Calculated properties

compound  space group  system  functional  result  measured
CsCl-type CsI  Pm-3m  -  PBE  mean clamped-ion dielectric constant 3.195; isotropically averaged refractive index n(λ → ∞) 1.787; optical anisotropy Δn (ne − no) 0.000  electronic permittivity = 3 (table mostly at 300 K), refractive index = 1.75 (infrared window material)
Br1 Cl1 F2 Pb2  No. 99  uniaxial strain ε = -3% along [100]  r2SCAN  mean clamped-ion dielectric constant 4.402; isotropically averaged refractive index n(λ → ∞) 2.098  -